Simulation summary

DFT-PBEsol gives the band of the antisymmetric deformation of CH3 bonded to O (6 modes per cell) at the reacting site after the step O-H* + Si(nPr)(OMe)3 → O-Si(OMe)3* + C3H8 on α-cristobalite SiO2(101) with 4.9 single silanols per nm² (1.6 nm² cell) (remark: not checked against measurements; the product may have lower forms) an infrared intensity (per cell, field normal to the surface) of 13 km/mol.